BaSrMgMoO₆ (F4̄3m) was studied in r²SCAN, where its static k value equals 27.8.
Within GGA-PBEsol, HfSn₃O₈ (P4̄m2) (-1% [001] uniaxial strain) is found to have a static k value of 10.3.
RbLiMgSe₂ (I4̄m2) was studied in r2SCAN+D3(BJ)-ATM, where its static k value equals 8.2.
Within GGA-PBEsol, Ga4BP5 (I-4) is found to have a static k value of 12.7.